Nb2O5 with an amorphous structure, reaction Nb-O + NH3 → Nb-NH2 + H-O of one molecule with one Nb-O bond, product of attack on Nb with 5 O ligands, at one bond of length 1.84 Å selected for a low TS, leaving O attached to 2 Nb at 132° relative to the bond | r²SCAN+rVV10 (remark: a learned potential made the glass; other bonds change too) | distance between the attacked Nb and the leaving O: 3.69 Å | separation between the Nb under attack and the incoming molecule's N: 2.26 Å | N–H distance (N from the molecule, H the transferred atom): 2.48 Å | distance between the leaving O and the transferred H: 0.99 Å